First-principles data

[LAK on r2SCAN geometries] amorphous In-Zn oxide (In:Zn = 5:1), O atom (bonded to 4 In; 2.69 Å from the defect) at an O vacancy holding one H (charge +1; as H on metal; the missing O was bonded to 4 In; nearest metals In at 2.1 Å, In at 2.2 Å, In at 2.2 Å, In at 2.4 Å and In at 3.8 Å) (remark: such values missed their lab check; a learned potential made the glass; includes a lasting rearrangement of the glass): electric quadrupole coupling constant C_Q of the O-17 nucleus = -2.11 MHz